Computed values

Crystal; System; Method; Remark; Solution energy (taking up rutile TiO2 and giving off monoclinic HfO2) [eV per Ti]
a free-standing (010) film of 6 cation layers cut from polar orthorhombic (Pca21) Hf0.5Zr0.5O2; polar axis c, Hf and Zr in alternate planes, 2×1 cell, bare, doped with 1 Ti for Hf per 53 Å² cell, dopants in the outermost cation layer; one-shot HSE06 on r2SCAN+rVV10 orbitals and geometries; not checked against measurements; -0.591
unsupported (-111) nanosheet comprising 6 cationic layers of m-HfO2 (P21/c); with 2 H2O taken up on each face, doped with 1 Ti for Hf per 44 Å² cell, dopants in the outermost cation layer; r2SCAN+rVV10; not checked against measurements; 0.170